Simulation summary

## amorphous HfO2 with 6.7×10¹⁴ F atoms/cm², etch step *HfF4 + HF(g) → *HfF4-F + H (on 1 O) (HF splitting its H-F bond), seven-coordinate hafnium site, initial bond distances 1.96, 2.03, 2.03 Å to oxygen and 2.16, 2.18, 2.25, 2.43 Å to fluorine, 1.19 nm² cell
r2SCAN+rVV10 results
remark: one patch of a glass that a learned potential made; one site of one small amorphous model; the surface is metastable, as it has a lower form
ΔZPE of adsorption before reaction: 0.07 eV

## (2×1)-reconstructed Si(100) carrying one Cl on every dimer atom, etch step (*Ge)(*Si)(*SiCl)SiCl + Cl2(g) → (*Ge)(*Si)SiCl2 + *SiCl2 (Cl2 breaking the Si-Si dimer bond; Ge in place of one of the site's Si neighbours), surface area of 1.18 nm² per cell
r2SCAN+rVV10 results
ΔZPE of adsorption before reaction: 0.01 eV
ΔZPE of reaction (separated reactants → product): 0.05 eV

## a-Si3N4 (4.3 F nm⁻², 4.3 NH nm⁻²), etch step F2(g) → F (on a further H) + F (on a further N), with the surface's N-H parted, which frees HF (the first reaction of F2 near the Si-N back bond of (*N)SiF3; once the site has reacted with 2 HF), at a site with one Si that starts bonded to F at 1.57, F at 1.58, F at 1.58 and N at 1.67 Å, 1.16 nm² cell
r2SCAN+rVV10 results
remark: one patch of a glass that a learned potential made; one site of one small amorphous model; the surface is metastable, as it has a lower form
ΔZPE for reactant adsorption: 0.02 eV

## amorphous SiO2 (4.1 OH/nm²), etch step (*O)3Si(OH) + FNO(g) → (*O)3SiF + OH(NO)(g) (FNO replacing OH), initial Si site coordination: 4 O at 1.59/1.61/1.64/1.65 Å, A_cell = 1.45 nm²
r2SCAN+rVV10 results
remark: one patch of a glass that a learned potential made; one site of one small amorphous model; the surface is metastable, as it has a lower form
ΔZPE of adsorption before reaction: 0.04 eV
zero-point contribution to the reaction energy with reactants and products both at infinite separation: 0.02 eV

## Ge(100)-2×1 covered by SH and H (one each per dimer), same-side SH arrangement along the dimer row, reaction S-H* + HfCl4 → S-HfCl3* + HCl (first ligand exchange), A = 1.28 nm² per surface cell
r2SCAN+rVV10 results
zero-point correction to E_ads before reaction: 0.04 eV
ΔE_ZPE of the overall reaction, from separated reactants to separated products: -0.04 eV

## α-phase Al2O3(0001) surface after hydroxylation, with an areal density of bridging OH of 15.3 nm⁻², reaction O-H* + Ir(acac)3 → O-Ir(acac)2* + Hacac (first ligand exchange), A = 1.37 nm² per surface cell
r2SCAN+rVV10 results
remark: a structure isn't fully relaxed
zero-point correction to E_ads before reaction: -0.03 eV
ΔE_ZPE of the overall reaction, from separated reactants to separated products: -0.05 eV